When SnP2 in Pa-3 is calculated with DFT (r2SCAN), the Sn 5s PDOS per atom integrated over occupied states is 1.3, the EF-referenced center of mass of the occupied Sn 5s partial DOS is -8.18 eV, the Sn 5p PDOS per atom integrated over occupied states is 2.2, the P 3p PDOS per atom integrated over occupied states is 3.6 and the EF-referenced center of mass of the occupied P 3p partial DOS is -3.85 eV.
We ran r²SCAN+rVV10 on BaNi in P63/mmc and found that its Ba 5p PDOS per atom integrated over occupied states is 6.0, its EF-referenced center of mass of the occupied Ba 5p partial DOS is -14.01 eV, its Ni 3d PDOS per atom integrated over occupied states is 9.0 and its EF-referenced center of mass of the occupied Ni 3d partial DOS is -1.72 eV.